bare (100)-oriented TiN relative to amorphous Si3N4 with surface group densities of 4.3 nm⁻² for NH2 and 4.3 nm⁻² for NH, initial uptake of tricarbonyl(trimethylenemethane)ruthenium after the inhibitor 1-hexyne (100 Pa; a layer with a one-molecule gap in each cell wherever it stays), precursor partial pressure 10 Pa / transition-state theory on rev-vdW-DF2//r2SCAN+rVV10 (no better than guessing on published processes) (remark: this method missed its lab check on sticking probabilities; first steps on ideal surfaces, not a film's selectivity; one patch of a glass that a learned potential made; the limits are for a further step that takes 1 s or no time; the slab has a lower form; this approach missed its lab check on selectivity; uptake on TiN(100) is rough) / lower limit of log10 of the uptake rate on TiN(100) over that on Si3N4 (150 °C) 3.8 / lower limit of log10 of the uptake rate on TiN(100) over that on Si3N4 (250 °C) -11.1 / lower limit of log10 of the uptake rate on TiN(100) over that on Si3N4 (350 °C) -1.6 / upper limit of log10 of the uptake rate on TiN(100) over that on Si3N4 (150 °C) 13.7 / upper limit of log10 of the uptake rate on TiN(100) over that on Si3N4 (250 °C) 7.4 / upper limit of log10 of the uptake rate on TiN(100) over that on Si3N4 (350 °C) 9.7